compound  symmetry  system  functional  remark  result
gas-phase ligand exchange Ir(acac)3 + BH3 → IrH(acac)2 + BH2OC(CH3)(CHC(CH3)(O))  -  acac: acetylacetonate  ωB97X-D3(BJ)  -  length of the newly formed Ir–H bond in the first product 1.53 angstrom; MBO(Ir–H) for the new bond in the first product 1.00; Hirshfeld charge q(Ir) in the first product 0.27 e; B-O distance (new bond, second product) 1.53 angstrom; Mayer bond order of the new B-O bond in the second product 1.58; partial atomic charge of boron in the second product (Hirshfeld method) 0.06 e
palladium (Pd)  Fm3̄m  Pᵢ diffusion  RPBE + harmonic transition-state theory on rescaled r2SCAN geometries and vibrations  not checked against measurements; run without spin, though r2SCAN would give the crystal moments  log10 of the diffusion coefficient in m²/s at 100 °C -22.7; log10 of the diffusion coefficient in m²/s at 400 °C -15.1; log10 of the diffusion coefficient in m²/s at 800 °C -11.6; apparent activation energy of the diffusion coefficient at 400 °C 1.27 eV; common logarithm of the diffusion frequency factor D₀ in m²/s at 400 °C -5.6
a free-standing (010) film of 6 cation layers cut from polar orthorhombic (Pca21) ZrO2  -  polar axis c, 2×1 cell, bare, doped with 1 Sr for Zr and 1 O vacancy per 54 Å² cell, dopants in the second cation layer  r2SCAN on r2SCAN+rVV10 geometries  not checked against measurements  doping reaction energy (reactant: rock-salt SrO, by-product: monoclinic ZrO₂) -0.060 eV per Sr; ΔE_vac(doped) − ΔE_vac(undoped) with ΔE_vac taken as dopant-side face minus far face -0.81 eV
cubic calcium difluoride  -  Ba_Ca, dopant-favourable growth limit, (Δμ_Ba, Δμ_Ca) = (-10.36, -10.54) eV with respect to the elements  r2SCAN with HSE06 band edges  not checked against measurements  formation energy E_f of the defect with charge 0 for a Fermi level at the top of the valence band 0.83 eV; formation energy E_f of the defect with charge -1 for a Fermi level at the top of the valence band 10.14 eV; energy of defect formation with the Fermi level at the gap centre 0.83 eV
4H-carborundum  P6₃mc  C_Si–F_C complex, 4H polytype, charge 0, spin 1/2, on the hexagonal site of Si and the quasi-cubic site of C, about Cs symmetry, nucleus: Si with 4 C at 1.87 to 2.00 Å, 3.22 Å from the atom with the most spin  HSE06  -  integrated spin magnetization in the atom's Voronoi volume 0.040 electrons; net s-electron spin within the atom's projector augmented-wave sphere 0.008 electrons; atomic p spin population ρp (PAW sphere) 0.021 electrons; atomic d spin population ρd (PAW sphere) 0.001 electrons
titanium carbosilicide (Ti₃SiC₂)  P6₃/mmc  O at a vacancy trap on the Si sublattice, O neighboring 3 Ti, incl. Si vacancy formation, μ_O from H₂O with H₂ as product, μ_Si from pure Si  RPBE on rescaled r2SCAN geometries  not checked against measurements  energy of solution ΔE_sol (ZPE not included) 0.94 eV; solution energy with zero-point vibrational energy (ZPVE) evaluated at the r2SCAN level 0.73 eV
wz-CdSe (P6_3mc) with 1.39% Al substitution on the Cd sublattice, 2.4×10²⁰ cm⁻³  -  periodic impurity array (q = 0), undoped r2SCAN+rVV10 latt. params., w/o SOC  r2SCAN  not checked against measurements  penetration of the Fermi level into the conduction band 0.808 eV
zinc-blende gallium monophosphide  -  Te_P, energetically preferred configuration in each charge state  HSE06  not checked against measurements  ΔE_form at ε_vol = -1.5% (hydrostatic), q = +1, EF at VBM 135 meV; ΔE_form at ε_vol = +1.5% (hydrostatic), q = +1, EF at VBM -131 meV; ΔE_form (-2% biaxial strain, (001) plane, q = +1, EF at VBM) 285 meV; ΔE_form (+2% biaxial strain, (001) plane, q = +1, EF at VBM) -64 meV; change in defect formation energy at -1% strain under uniaxial stress along [110], charge state +1, Fermi level at the VBM 110 meV; change in defect formation energy at +1% strain under uniaxial stress along [110], charge state +1, Fermi level at the VBM -16 meV
the aqueous cleavage of the Zr-O bond of Zr(OSiH3)2(OH)-OSiH3 (a cluster model of a silicate of Zr) by acid hydrolysis with H3O⁺  -  3 further explicit waters, etchant at 1 mol/L, hydrolysis  ωB97M-V/C-PCM//B3LYP-D4  this method missed its lab check; includes the metal's uptake of water; the metal may hold too few waters; forms with a further bridge, which can be much lower, were left out  ΔG of the reactant complex vs. separated reactants (25 °C) -61.0 kJ mol⁻¹; G(TS) − ΣG(isolated reactants) for Zr–O bond cleavage at 25 °C -18.2 kJ mol⁻¹; product-complex free energy at 25 °C, referenced to the free reactants -29.3 kJ mol⁻¹
amorphous In-Ga-Zn-O (In:Ga:Zn = 5:1:6)  -  O atom (bonded to 4 Zn; 3.94 Å from the defect) at interstitial H (charge -1; as a hydroxyl; nearest metals Zn at 2.5 Å, Zn at 2.6 Å, Ga at 2.6 Å, Zn at 2.7 Å and Zn at 3.0 Å)  r2SCAN  not checked against measurements; a learned potential made the glass; it may ionize in a larger cell; metals trap two of the electrons, and in HSE06 such forms are almost never as stable as charge +1; includes a lasting rearrangement of the glass; without the cell's charged background, about 0.2 eV higher per unit of positive charge; with the core hole its sign may differ  initial-state oxygen 1s core-electron binding energy minus its mean value in the film without defects 0.03 eV; initial-state O 1s core-level binding energy shift relative to the same atom in the defect-free structure -0.62 eV
Ta in fcc Ir (at the Σ5 (001) twist GB)  -  substituted for Ir, areal solute concentration 2.71 atoms/nm²  PBEsol + Landauer transport  the same calculation in r2SCAN missed its lab check on pure metals' clean boundaries; may not be converged  ΔγGB (specific resistance change from the clean GB) 0.148 fΩ m²; specific resistance 0.749 fΩ m²; mean reflection coefficient for electrons 60.4 %; ballistic Landauer conductance per unit area 0.8071 ×10¹⁵ S/m²
PtAl2  Fm-3m  Sb on Al's site  optB86b-vdW on r2SCAN geometries  not checked against measurements  dissolution energy of Sb with elemental bulk Sb and Al as reference states 1.07 eV
wurtzite aluminium nitride  -  vanadium dopant on an Al site, charge +1, spin 1/2, about Cs symmetry, nucleus: Al with 4 N at 1.87 to 1.93 Å, 3.07 Å from the atom with the most spin, mean of 2 alike  r2SCAN on HSE06 geometries  sensitive to the k-mesh  quadrupole coupling constant CQ(²⁷Al) 5.77 MHz; integrated spin magnetization in the atom's Voronoi volume 0.004 electrons
vapor-phase conversion of SiH₂I₂ and NH₂ into SiHI₂ and NH₃ by an abstraction mechanism  -  -  PW6B95-D3(BJ)//ωB97X-D3(BJ)  the same calculation in ωB97M-V missed its lab check on activation energies  ΔH‡(298 K) relative to separated reactants on the doublet surface -0.5 kJ mol⁻¹
reaction Ni(Me-amd)2* → Ni(CH3NC(CH3)NCH2)(Me-amd)* + H* on Al/Ni-terminated NiAl(110) precovered with 5.5 C2H5 per nm²  -  1.64 nm² cell, Me-amd: N,N'-dimethylacetamidinate  harmonic transition-state theory on RPBE//rev-vdW-DF2  the layer rearranges into a lower form than its reference; the barrier may be far too high, as the path may not begin at the reactant's lowest pose; counts from the reactant's rearranged layer; the top may be too high, as its layer is in a higher form than the reactant's; the search may have missed a lower arrangement of the layer; getting through the layer probably has a higher barrier; may be too fast, as any rise to the separated fragments isn't counted; the reactant is unbound in this method, so this means little  log10 kf(200 °C) in s⁻¹ -42.1; log10 kf(300 °C) in s⁻¹ -33.3; log10 kf(400 °C) in s⁻¹ -27.2
zirconium disilicide (ZrSi₂)  Cmcm  free-standing (010) slab, 1.73 nm thick,, 11 atomic layers thick, terminated on each side by Si 2.14 Å above the next Zr plane before relaxation, current in the [001] direction at 300 K  PBEsol on rescaled r2SCAN geometries  not checked against measurements  conductance per unit width in the ballistic limit (Fermi energy shifted by -0.2 eV) 13.3 G₀/nm; conductance per unit width in the ballistic limit (Fermi energy shifted by -0.1 eV) 13.4 G₀/nm; conductance per unit width in the ballistic limit (Fermi energy shifted by +0.1 eV) 10.8 G₀/nm; conductance per unit width in the ballistic limit (Fermi energy shifted by +0.2 eV) 10.1 G₀/nm
an extra Ir atom in borosilicate glass with four B to 15 Si  -  charge +2, mean over cells' lowest sites  r2SCAN  the glass is a bond-switching model  Bader charge on the Ir atom 1.08 e; M_tot 1 μ_B
a-InZnO (In:Zn = 2:1)  -  O atom (bonded to 3 In and 1 Zn at 2.08 to 2.27 Å), quenched structure 5, no defects  LAK on r2SCAN geometries  such values missed their lab check; a learned potential made the glass  ¹⁷O quadrupolar coupling constant C_Q 1.63 MHz
(101)-oriented alpha-cristobalite SiO₂ with a silanol number of 4.9 OH/nm2 (all single silanols)  -  reaction O-Si(OEt)3* + H2 → O-SiH(OEt)2* + EtOH (co-reactant's ligand exchange; following O-H* + Si(OEt)4 → O-Si(OEt)3* + EtOH; the grafted Si is bonded to one O of the surface), simulation cell of area 1.63 nm²  HSE06-D3(BJ)//r2SCAN+rVV10 with a ωB97M-V cluster correction  r2SCAN+rVV10 missed its lab check on barriers  ΔE‡ relative to the adsorbed reactants 2.22 eV; ETS relative to the separated reactants 2.15 eV; activation barrier for the reverse reaction, starting from the adsorbed products 1.38 eV; overall barrier height including desorption, max(Ej − Ei) over all states i and later states j 2.22 eV
As dangling bond (backed by one As, one Ga and one In) with added OH near the interface of Al₂O₃ on As-terminated In₀.₅Ga₀.₅As(001)  -  depth 1.3 Å in In₀.₅Ga₀.₅As from interface 2, between its lower As-terminated (001) face and Al₂O₃  TASK  one site in one model; shallow levels aren't counted; a lower structure may be missing; the passivant doesn't stay bonded at the defect; the defect moves or rebonds away from this site; its depth differs with its charge  charge state stable throughout the band gap of In₀.₅Ga₀.₅As -2 e
β-Si₃N₄(0001) (NH₂: 6.0 nm⁻², NH: 6.0 nm⁻²)  -  band of the symmetric Si-N stretch of NH bonded to two Si (mixed with the symmetric Si-O stretch of O bonded to C and Si; one mode per cell) at the reacting site after the step N-H* + SiPh(OMe)3 → N-SiPh(OMe)2* + MeOH, simulation cell of 1.5 nm²  PBEsol  the product may have lower forms  bond length averaged over the stretching bonds 1.732 angstrom
cubic diamond (carbon)  -  Se_C, charge +1, spin 1/2, about Cs symmetry, nucleus: Se with 4 C at 1.79 to 1.84 Å, part of the defect and with the most spin  HSE06  the isotropic part lacks core polarization; in a test radical the isotropic part was over 25% off the all-electron value  principal value of A(⁷⁷Se) with the smallest absolute value 1393 MHz; intermediate-magnitude principal value of the ⁷⁷Se hyperfine tensor 1400 MHz; ⁷⁷Se A-tensor principal component of greatest magnitude 1849 MHz
zinc-blende gallium monoarsenide  -  Ir_Ga, energetically preferred configuration in each charge state  DD-r2SCAN  -  algebraically smallest eigenvalue of Pij, the elastic dipole tensor, in the +1 charge state with EF at the valence-band edge (positive if the crystal expands) -2.9 eV; middle eigenvalue of the elastic dipole tensor, charge state +1, EF at the valence band maximum (positive for lattice expansion) -2.5 eV; highest elastic dipole principal value for the defect with charge +1, Fermi level at the top of the valence band (expansion positive) 3.5 eV
RuTi  Pm3̄m  lanthanum impurity atoms dissolved, chemical potentials bounded by the elemental phases or spontaneous vacancy formation, competing compounds not considered  PBEsol on r2SCAN geometries  the same calculation in r2SCAN missed its lab check; may not be converged with the cell's size; this route is in doubt  equilibrium Ea for Ru-vacancy-assisted diffusion from the ground-state site, Ru-rich 9.22 eV; equilibrium Ea for Ru-vacancy-assisted diffusion from the ground-state site, Ti-rich 4.70 eV